DFT results

| Compound | Space group | Functional | Computed energy gap [eV] |
|---|---|---|---|
| Sc16AgAl47 | I4/mmm | DFT (r2SCAN) | 0.00 |